Calculations on Sn replacing Hf in monoclinic HfO₂ in P2₁/c, no. 14 (spin magnetic moments of 1 and 0 μB in charge states +1 and 0, respectively) with HSE06 (remark: such values missed their lab check) yield an effective harmonic phonon energy of the q = +1 potential energy curve in the +1/0 configuration coordinate diagram of 25 meV, a reorganisation energy λ for q = 0, starting at the q = +1 equilibrium geometry of 1.21 eV, a Huang-Rhys parameter for charge state 0, from the relaxed geometry of charge state +1 of 35, an effective harmonic phonon energy of the q = 0 potential energy curve in the +1/0 configuration coordinate diagram of 29 meV and a full width at half maximum of the emission band at 0 K for electron capture at charge +1 of 0.54 eV.